At the HISS level, vanadium (V, which isn't a vacancy) on Si's site in diamond cubic Si [Fd-3m] (net spin 1 μB at charge 0 and 2 μB at charge -1) (remark: the spin is unsure) shows a mass-weighted structural difference ΔQ = (Σ m_i ΔR_i²)^½ between charge states 0 and -1 of 0.62 amu^½ Å and a largest shift in atomic position between the relaxed 0 and -1 charge states of 0.03 Å. According to ωB97M-V/SMD//B3LYP-D4, acid hydrolysis of the Si–F bond in SiH3-F by aqueous H3O⁺ (plus 3 explicit H2O, etchant conc. 1 M, proceeding associatively) (remark: this method missed its lab check; probably too high, as the hydronium must stay beside the bond) has a reactant complex (RC) electronic energy relative to infinitely separated reactants of -17.8 kJ/mol, an E_elec rel. to isolated reactants (INT, adduct) of -12.6 kJ/mol, an electronic energy ΔE_el of the second TS (H transfer with rupture of the Si–F bond) referenced to the infinitely separated reactants of 28.7 kJ/mol and an electronic energy of the post-reaction complex with respect to the separated reactants of 14.7 kJ/mol. According to one-shot HSE06 on r2SCAN+rVV10 orbitals and geometries, a free-standing (011) film of 8 cation layers cut from polar orthorhombic (Pca21) HfO2 (polar axis c, with 1 × (3 O replaced by 2 N) on each face per 37 Å² cell) (remark: not checked against measurements; the k-mesh can miss a band edge) has a surface ionization energy at the positive end of the polarization of 4.90 eV, an ionization potential (IP) of the negative polar face of 6.06 eV, a P+ surface electron affinity of 1.59 eV, a P− surface electron affinity of 2.75 eV and a computed electronic band gap (counting any surface states) of 3.31 eV. According to r2SCAN+rVV10, a 3-atom Rh cluster on bare W-terminated WC(0001) (most favorable lying-down configuration) has a shortest Rh-Rh bond length in the cluster of 2.81 Å, a minimum distance to surface W atoms of 2.45 Å, a Σq_Bader over the cluster atoms of -1.84 e, a Hirshfeld-partitioned net spin moment on the supported cluster of 0.0 Bohr magnetons and an adhesion energy from a single-point free-cluster reference at the supported geometry (positive if bound) of 15.26 eV. At the DFT (r2SCAN) level, sulfur on a silicon site at a coherent twin boundary (CTB) on (111) in SiC [F-43m, No. 216] (rotation twin, q = 0) shows a Q_Bader(S), site nearest the fault plane of 0.12 e, a nearest-neighbour distance of S at the site closest to the fault plane of 1.789 Å, a Bader charge on S in the bulk-like region far from the fault of 0.12 e, a shortest interatomic distance to S at a site far from the fault of 1.801 Å and a relaxation volume at a bulk-like site far from the fault plane of 1.8 Å3. According to scalar-relativistic r2SCAN, a pair of neutral Ba and La atoms in vacuum (lowest state found, E(AB) − E(A) − E(B)) (remark: not checked against measurements; r2SCAN's free La atom has a configuration that isn't the lowest in CCSD(T)) has an energy relative to the separated atoms at R = 1.2 Å of 165.8 eV, an energy relative to the separated atoms at R = 1.3 Å of 118.7 eV, an energy relative to the separated atoms at R = 1.4 Å of 85.03 eV, an energy relative to the separated atoms at R = 1.5 Å of 60.15 eV, an energy relative to the separated atoms at R = 1.6 Å of 41.82 eV and an energy relative to the separated atoms at R = 1.8 Å of 19.72 eV. According to rev-vdW-DF2, MoOF4/Mo(321) (remark: some starts fell apart, so it may be short-lived) has a change in zero-point energy upon adsorption of -0.02 eV, a net charge of the adsorbed species by Bader analysis of -2.15 e, an adsorption-induced work function shift Δφ for a surface area of 1.11 nm² per adsorbate of 0.88 eV and a maximum harmonic vibrational wavenumber of the adsorbate of 585 cm⁻¹. According to DFT (PBEsol), the band of the rock of CH3 bonded to Si (mixed with the antisymmetric Si-C stretch of CH3 bonded to Si; the 3rd highest in wavenumber of 3 such; 2 modes per cell) at the reacting site after the step N-H* + SiMe3(NMe2) → N-SiMe3* + HNMe2 on AlN(10-10) with 1 ML NH2 atop surface Al and 1 ML H atop surface N (one per site) (A_cell = 0.9 nm²) (remark: not checked against measurements; the product may have lower forms; rough, from few k-points) has an IR intensity per cell summed over both in-plane directions of 37 km/mol. According to ωB97M-V/C-PCM//B3LYP-D4, Si–Si bond cleavage by water in the presence of aqueous ethylenediamine in the Si model cluster Si(SiH3)F2-SiH3 (plus 3 explicit H2O, etchant conc. 1 M, proceeding associatively) (remark: this method missed its lab check) has a Gibbs energy of activation at 25 °C taken as the largest increase from the reactants or any preceding minimum of 41.7 kJ/mol and a log10(k_Eyring/s⁻¹) per bond at 25 °C with 1 mol/L etchant of 5.5. According to DFT (r2SCAN), an In atom (bonded to 5 O and 1 H; to 6 O without the defect; 2.03 Å from the defect) at an O vacancy holding one H (charge +1; as H on metal; the missing O was bonded to 1 In and 2 Ga; nearest metals Ga at 1.7 Å, In at 2.0 Å, Ga at 2.8 Å, Ga at 2.9 Å and Ga at 3.3 Å) in amorphous multicomponent oxide with In, Ga and Zn cations in a mole ratio of 2:3:1 (remark: such values missed their lab check, which had only other elements; a learned potential made the glass) has a C_Q(¹¹⁵In) of 302 MHz and an asymmetry parameter of the nuclear quadrupole interaction of 0.22. According to LAK ΔSCF on r2SCAN geometries, an O atom (bonded to 4 Hf at 2.10 to 2.22 Å; 3.2 Å from the defect's centre; 4.3 Å into the monoclinic HfO2(010) from the electrode's outer plane) at interstitial O (1.5 Å into the monoclinic HfO2(010) from the electrode's outer plane) in a stack of monoclinic HfO2(010) between W(110) electrodes with 5.6 more O per nm² (remark: atoms' shifts narrowly missed their lab check; one small model of the interface; the shift's zero is unsure by a few tenths of an eV) has a binding-energy shift of the O 1s photoelectron line from its mean position in defect-free m-HfO2(010) at 3–5.5 Å from the metal of 0.43 eV. According to ωB97M-V//PBE0-D3(BJ), the gas-phase reaction ZnHPh → ZnH + Ph (remark: not checked against measurements) has a BDE_298 of 346.9 kJ/mol, a ΔG_rxn at 298 K and 1 bar of 301 kJ/mol, a ΔG_rxn at 500 K and 1 bar of 269 kJ/mol and a ΔG_rxn at 700 K and 1 bar of 238 kJ/mol. According to LC-ωPBE-D3(BJ)/SMD//B3LYP-D4, the aqueous cleavage of the Si-F bond of Si(OSiH3)3-F (a cluster model of fluorinated SiO2) by water (extra explicit H2O: 3, medium: pure water, mechanism: associative) (remark: this method missed its lab check) has a Gibbs energy of activation at 25 °C taken as the largest increase from the reactants or any preceding minimum of 64.5 kJ/mol and a log10 of the Eyring rate constant per bond (s⁻¹) in pure water at 25 °C of 1.5. At the rev-vdW-DF2 level, Pd_Mo in MoSi2(112) (tetragonal, Si-terminated, site depth 1.1 Å) (remark: metastable, as a structure with a displaced host atom lies lower) shows a perpendicular height of palladium measured from the outermost atoms of the clean surface of -1.30 Å, a distance of Pd from the ideal lattice position of 0.16 Å, a Pd–Si nearest-neighbour distance of 2.52 Å, a Pd Bader charge of -0.72 e and a max. host atom displacement of 0.33 Å. At the hybrid DFT (HSE06) level, free-standing 1T-HfS2 monolayer with Sn at the S site (remark: a further charge may be stable) shows a stable defect charge q (E_F = midgap) of 2 e, a largest stable q (signed) of 2 e and a most negative stable charge state of 0.00 e. According to ωB97M-V//ωB97X-D3(BJ), e + TiCl3Br → Cl + TiCl2Br+ + 2e (dissociative ionization, gas phase) (remark: not checked against measurements) has a thermochemical onset at 0 K of 12.70 eV.